First-principles data

PBEsol on r2SCAN geometries run on Ni_i in amorphous HfSiO4, charge +2, Fermi level at mid-gap, mean over cells' lowest sites (remark: not checked against measurements; a learned potential made the glass) finished: formation energy in the Ni-rich limit (bulk Ni reference) = 2.38 eV, solution energy with a gas-phase Ni atom as reference = -3.08 eV
r2SCAN on HSE06 geometries run on 4H-SiC, B-on-C substitution adjacent to a vanadium-on-Si substitution, 4H polytype, charge -1, spin 1/2, on the quasi-cubic site of C and the quasi-cubic site of Si, about Cs symmetry, nucleus: C with 3 Si at 1.85 to 1.86 Å and 1 V at 1.97 Å, 1.97 Å from the atom with the most spin, mean of 2 alike (remark: a mean over unlike nuclei or directions; sensitive to the k-mesh; in a test radical the isotropic part was over 25% off the all-electron value) finished: carbon-13 contact hyperfine coupling = -13.7 MHz, axial component b of the carbon-13 hyperfine tensor (A∥ = a + 2b) = 0.69 MHz
r2SCAN+rVV10 on r2SCAN geometries run on initially bare monoclinic HfO2(-111), after adding 10.7 HF per nm², one impact of a neutral 50 eV Ar atom, incident along the normal, on a line that passes 1.26 Å from H 0.3 Å below the top and 1.79 Å from F 0.2 Å below the top, slab at 0 K (remark: not checked against measurements; a longer run might end differently; one trajectory, not a mean) finished: reaction energy for initial slab + free projectile → relaxed slab + outgoing species at rest = 1.45 eV
harmonic transition-state theory on r2SCAN+rVV10//rev-vdW-DF2 run on H loss from Si3H8* to give SiH3SiH2SiH2* and H* on the Si-terminated (110) facet of Mo3Si already carrying 14.8 F adatoms per nm², 1.35 nm² cell (remark: the same calculation in rev-vdW-DF2 missed its lab check on clean surfaces' barriers; the surface itself rearranges; the layer rearranges into a lower form than its reference; the layer has a lower arrangement that the search missed; counts from the reactant's rearranged layer; the top may be too high, as its layer is in a higher form than the reactant's; may include a further rebuilding of the surface) finished: base-10 logarithm of the per-site reverse rate constant in s⁻¹ at 300 °C and unit coverages = 4.2
r2SCAN run on zinc-blende InP, O-on-P substitution adjacent to the H interstitial, charge +2, Cs symmetry, local vibrational mode: the 3rd highest of 5, a bend or wag of H across its bond to O (remark: the structure may be metastable in r2SCAN) finished: ω_harm = 617 cm^-1, ω_harm (64-site cell, 1 k-point) = 619 cm^-1, harmonic LVM frequency ω after D-for-H substitution at the defect = 450 cm^-1, harmonic frequency ω with the defect oxygen atom labeled as ¹⁸O instead of ¹⁶O = 615 cm^-1
B3LYP-D4/C-PCM run on first transition state in the aqueous cleavage of the Si-Si bond of SiH3-SiH3 (a cluster model of silicon) by HF2⁻, no further explicit waters, etchant at 1 mol/L, associative path; at this point: Si-F forms finished: distance between the central Si and the leaving Si = 2.349 Å, abs(ν_imag) = 189 cm^-1, r(Si–F, forming) = 1.800 Å, bond angle between the attacking and departing groups = 94 deg
PBEsol + Kubo-Greenwood run on amorphous Ru72Si18O10, melt-quenched, atoms at rest (remark: the same calculation in r2SCAN missed its lab check on glasses; its elements have begun to separate, so it may depend on the cell's size; a learned potential made the glass) finished: electrical resistivity in the T → 0 limit = 145 uOhm cm
optB88-vdW//rev-vdW-DF2 run on adsorbed CH3CH2OH on Ru(0001) with preadsorbed F at 11.8 atoms/nm², 1.02 nm² cell (remark: the same calculation in rev-vdW-DF2 missed its lab check on clean surfaces) finished: adsorption energy ΔE_ads (exothermic negative) = -1.64 eV, shift in adsorption energy vs. the clean surface (positive if weaker) = -0.77 eV
r2SCAN+rVV10 run on MgF2(110), reaction Mg(C2H5)* + F* + C2H6(g) → Mg(C2H5)2* + HF(g) at a top Mg atom (originally bonded to 5 F), 1.58 nm² cell (remark: not checked against measurements) finished: reaction energy of the ligand's uptake = 3.85 eV
collision-limit rate theory on PBE0-D3(BJ)//ωB97X-D3(BJ) run on vapor-phase conversion of TaH2F3 and BH3 into TaH3F2 and BH2F by exchange of ligands (remark: not checked against measurements; no saddle was found, and the real rate may be far lower; the pair may be trapped as a complex) finished: upper limit to log₁₀ k at 100 °C (high-pressure limit, k in cm³ molecule⁻¹ s⁻¹) = -10.6, upper limit to log₁₀ k at 200 °C (high-pressure limit, k in cm³ molecule⁻¹ s⁻¹) = -10.2, upper limit to log₁₀ k at 300 °C (high-pressure limit, k in cm³ molecule⁻¹ s⁻¹) = -9.9, upper limit to log₁₀ k at 400 °C (high-pressure limit, k in cm³ molecule⁻¹ s⁻¹) = -9.7
HSE06 ΔSCF on r2SCAN+rVV10 geometries run on low-cristobalite SiO2 (101) facet terminated by single silanols at 4.9/nm², C atom (in a molecule with no bond to the surface; bonded to 2 H, O and C; one of 3 alike) of intact adsorbed Sb(OEt)3, coverage 0.61 per nm² (remark: its lab check passed, but had no case like this; less sure, as electrons probably drifted into a level that the hole pulls down) finished: C 1s BE (vs. E_vac of the adsorbate-free surface, one-point calibration to experiment) = 291.89 eV
rev-vdW-DF2 run on amorphous InGaZnO4 surface with 6.9 OH groups per nm², band of the symmetric N-C stretch of CH2 bonded to C and N (mixed with the C-C stretch of CH3 bonded to C; rock of CH3 bonded to C; the higher in wavenumber of 2 such; one mode per cell) at the reacting site before the step O-SiH2(NEt2)* + H2O → O-SiH2(OH)* + HNEt2 (earlier: SiH2(NEt2)2 binds at O-H and loses NEt2 as HNEt2), 1.2 nm² cell (remark: one small patch, and a learned potential made the glass) finished: average length of the stretching bonds = 1.478 Å
one-shot HSE06 on r2SCAN+rVV10 orbitals and geometries run on M-phase (P21/c) Hf0.5Zr0.5O2 (-111) film with 6 layers of metal ions and vacuum on both sides, Hf and Zr in alternate planes, with 2 H2O taken up on each face, doped with 2 N for O and 1 O vacancy per 44 Å² cell, dopants in the outermost cation layer at the face with the higher vacuum level before doping (remark: not checked against measurements; sensitive to the arrangement of H; the k-mesh can miss a band edge) finished: IP (face with the higher vacuum level prior to doping) = 6.38 eV, ionisation energy at the face with the lower vacuum level before doping = 7.18 eV, EA, face with the higher undoped vacuum level = 0.98 eV, EA, face with the lower undoped vacuum level = 1.79 eV, calculated band gap E_g (counting any surface states) = 5.39 eV
HSE06 on r2SCAN geometries run on InAs (F-43m) with Hg on 6.25% of the In sites (1.1×10²¹ cm⁻³), periodic array of neutral dopants, at the undoped r2SCAN+rVV10 lattice, no spin-orbit coupling (remark: this method missed its lab check) finished: calculated Δ(E_C − E_V) of the pristine host with the same density p of jellium-compensated holes = -0.011 eV, optical bandgap increase of the undoped host with as many holes in a homogeneous neutralizing background = 0.585 eV, hole effective mass from the plasma frequency (undoped host in jellium, same p) = 0.478 m_0, unscreened plasma energy of the undoped host at the same hole concentration with a jellium background = 1.79 eV
r2SCAN run on zinc at the coincidence boundary joining the (110) planes of molybdenum and body-centred cubic tantalum, most stable site, one solute atom per 0.63 nm², matched at 9:8 surface cells, rotated by 19.5°, Ta strained by 1.1% and 1.1% (remark: an idealized interface, with no sites tried inside the Ta; an atom of the conductor has entered the other material) finished: d_min(Zn-Mo) at the Zn solute = 2.59 Å, d_min(Zn-Ta) at the Zn solute = 2.67 Å, Bader charge on the Zn solute atom = -0.66 e, atomic volume of the Zn solute (Voronoi) = 15.6 Å³
r2SCAN+rVV10 run on rs-GaN with 25 cation% Ca and 25 cation% Ge, stress-free, one quasi-random Ga24Ca12Ge12N48 cell (remark: the same calculation in HSE06 missed its lab check) finished: calculated band gap E_g (counting any defect levels) = 1.60 eV
r2SCAN+rVV10 run on silicon-rich hydrogenated amorphous silicon nitride (SiN:H) with 13% H (modelled as Si52N56H16), reaction Si-H + H2 → Si-H + H2 of one molecule with one Si-H bond, at one 1.46 Å bond picked as typical, with the attacked Si bonded to 1 H, 2 N and 1 Si, and the leaving H to 1 Si (remark: the glass is a bond-switching model) finished: zero-point energy correction to the pre-reaction complex energy (relative to the free gas and the empty glass) = 0.10 eV
RPBE//rev-vdW-DF2 run on adsorbed SiH4 reacting with adsorbed Cl to give adsorbed SiH3 plus adsorbed HCl on the Si-terminated (10-12) surface of TaSi2 precovered with 9.2 Cl per nm², 1.53 nm² cell (remark: not checked against measurements; the surface itself rearranges; an adsorbed state may be short-lived; the layer rearranges into a higher form than its reference, and a lower one may exist; the layer has a lower arrangement that the search missed; may include a further rebuilding of the surface; the layer is metastable) finished: reaction energy E_rxn, non-interacting separate adsorbates = 1.07 eV
HSE06 (partly with r2SCAN force constants) + T-matrix run on β-Ga2O3, Li-on-Ga substitution, tetrahedral Ga site, charge -2 (remark: not checked against measurements; the defect's scattering is probably a little low; a charged defect's resonance can depend on the cell's size; the change in the bonds probably reaches beyond the atoms calculated) finished: lowest resonance frequency in phonon scattering from the phase shifts, including broad resonances = 5.8 THz
LC-ωPBE-D3(BJ)/SMD//B3LYP-D4 with no outer waters run on [Pd(CH3N5)(OH)(H2O)2]⁺(aq) + CH2N5⁻(aq) ⇌ [Pd(CH2N5)(CH3N5)(OH)(H2O)](aq) + H2O, ligand, in any protonation state: 5-aminotetrazolate (remark: the same calculation in ωB97M-V/SMD missed its lab check; the method's mean absolute error on like measurements is 10.4 log units) finished: common logarithm of the equilibrium binding constant at 25 °C = 12.8
r2SCAN run on F-modified MgO(100) (O → 2 F, 5.7 per nm²), initially bare, recoil ejection of Mg from the surface, kick along the outward normal to the Mg atom, which has 3 Mg-O and 2 Mg-F bonds to the surface and lies 2.27 Å below the highest atom, 1.41 nm² cell at 0 K (remark: on a coarse k-mesh that may miss the band edges) finished: calculated pre-recoil slab bandgap = 4.00 eV
HSE06 run on Ga_Hf defect near the interface between amorphous HfO2 and the amorphous InGaZnO4 beneath it, 2.0 Å into the amorphous HfO2 from interface 2, at a site bonded to 6 O (remark: one site in one model; a metastable level; involves a charge at which the stack's own anions bond to each other; not converged with the cell's size; this method missed its lab check) finished: ε(+1/0) − E_VBM, a-InGaZnO4 = 2.11 eV, (+1/0) charge transition level below the CBM of amorphous InGaZnO4 = 0.51 eV, ε(+1/0) − E_VBM, a-HfO2 = 1.63 eV, (+1/0) charge transition level below the CBM of amorphous HfO2 = 3.92 eV
r2SCAN+rVV10//rev-vdW-DF2 run on the reaction C2H4* → CH2CH* + H* on Al/Cu-terminated η2-CuAl(001) (axes b < c < a) (remark: not checked against measurements) finished: reaction energy E_rxn, non-interacting separate adsorbates = 1.00 eV
RPBE on rescaled r2SCAN geometries run on hexagonal MoP [P-6m2, No. 187], suspended (0001)-oriented film, 3.02 nm in thickness,, 19 atomic layers, both faces Mo-terminated, with 5.5 F atoms/nm² adsorbed in an ordered layer on the top face, 300 K, current along [11-20] (remark: not checked against measurements) finished: ballistic conductance per width G/W at -0.2 eV relative to the Fermi level = 21.0 G₀/nm, ballistic conductance per width G/W at -0.1 eV relative to the Fermi level = 21.3 G₀/nm, ballistic conductance per width G/W at +0.1 eV relative to the Fermi level = 20.6 G₀/nm, ballistic conductance per width G/W at +0.2 eV relative to the Fermi level = 20.5 G₀/nm
HISS run on P vacancy near the interface of coherently strained In0.5Ga0.5As on InP(001), 5.2 Å into the InP from interface 1, at a site bonded to 4 In (remark: one site in one model; the same calculation in HSE06 missed its lab check) finished: thermodynamic charge transition level ε(+1/-1) referenced to the In0.5Ga0.5As valence band maximum = 0.82 eV
r2SCAN run on orthorhombic Ni2Si [Pnma, No. 62], freestanding [100]-oriented nanowire, 0.64 nm in diameter,, 15 atoms per repeat, as Ni10Si5, 300 K, current along the wire, by projection on atomic spheres (remark: partly reconstructed from the ideal cut; magnetic here, unlike the bulk, perhaps spuriously; functionals differ widely on its moments) finished: relative contribution of under-coordinated atoms to the ballistic conductance = 92.0 %
PBEsol ΔSCF on r2SCAN+rVV10 geometries run on (0001) face of alpha-phase Al2O3, hydroxylated to 5.1 terminally bound and 5.1 bridge-bonded OH per nm², surface Al atom (bonded to 3 O, and to F of the adsorbate; 1.7 Å below the adsorbate-free surface's top heavy atom) beside reacted HF (split into F (on Al) and H2O (with OH from the slab, with no bond to the surface)), coverage 0.73 per nm² (remark: its lab check passed, but had no case like this; its calibration, in a metal, may not carry over; other products may be lower) finished: Al 2p3/2 BE (vs. E_vac of the adsorbate-free surface, one-point calibration to experiment) = 79.71 eV
rev-vdW-DF2 run on TiN(100) surface with one N atom 4.3 Å below it replaced by W, W relaxes off the site (remark: this method missed its lab check on pure metals) finished: E_f(W_N) with μ_W from bulk W and μ_N = E(NH3, g) − 3/2 E(H2) = 11.08 eV
r2SCAN run on amorphous mixed oxide of indium, gallium and zinc in the atomic proportions 1:4:1, O atom (bonded to 3 Ga; 3.87 Å from the defect) at interstitial H (charge -1; as a hydroxyl; nearest metals Ga at 2.4 Å, Ga at 2.7 Å, In at 2.8 Å, In at 3.0 Å and Ga at 3.1 Å) (remark: such values missed their lab check; a learned potential made the glass; metals trap two of the electrons, and in HSE06 such forms are almost never as stable as charge +1) finished: ¹⁷O C_Q = 4.93 MHz, EFG asymmetry parameter η = 0.51
PBEsol on rescaled r2SCAN geometries run on cubic ScAl [Pm-3m, No. 221], suspended (100)-oriented film, 1.86 nm in thickness,, 11 atomic layers, both faces Al-terminated (remark: not checked against measurements) finished: energy per atom relative to the bulk crystal at 0 K (excess atoms referenced to Al metal) = 0.161 eV atom⁻¹, surface energy per nominal area at 0 K (excess atoms referenced to Al metal) = 1.27 J m⁻²
rev-vdW-DF2 run on bare Si(001)-2×1, band of the C-H stretch of CH bonded to three Si (one mode per cell) at the reacting site after the step AsH3(g) → AsH2* + H* (at the two atoms of one dimer (bare Si and bare C)), 2.4 nm² cell (remark: not checked against measurements; the product may have lower forms) finished: IR intensity per cell with the field normal to the surface = 0.0 km/mol
RPBE run on Ge dangling bond back-bonded to three O atoms near the GeO2/Ge(001) interface, 3.7 Å into the amorphous GeO2 from interface 2, total charge 0, reaction: Ge• + H2O → Ge-OH + H (remark: one path at one site in one model; the released atom ends up bonded, not free; not checked against measurements) finished: reverse reaction barrier = 1.56 eV